With r²SCAN with HSE06 band edges, we obtain for F on S's site in AgBi2InS5 (Cmc21) (site 4a at 0 0.43 0.93) a no. of unpaired electrons for defect charge +1 of 0.00, a no. of unpaired electrons for defect charge 0 of 1 and a no. of unpaired electrons for defect charge -1 of 0.00. With DFT-r2SCAN, we obtain for the (110) surface of Ti3Ge (I-4) (ending in Ti over Ti and TiGe) an E_surf of 1.77 J m-2. Calculations on interstitial B (Bᵢ) in cristobalite-type boron orthophosphate with r²SCAN with HSE06 band edges yield a no. of unpaired electrons for defect charge +3 of 0.00, a no. of unpaired electrons for defect charge +1 of 0.00, a no. of unpaired electrons for defect charge 0 of 1, a no. of unpaired electrons for defect charge -1 of 0.00, a no. of unpaired electrons for defect charge -2 of 1 and a no. of unpaired electrons for defect charge -3 of 0.00. Calculations on a neutral S vacancy (VS) in La₂Fe₂O₃S₂ (I4/mmm, no. 139) (sulfur-rich environment) with DFT-r2SCAN yield an unrelaxed defect formation energy of 4.13 eV and a net moment change of 2 μ_B.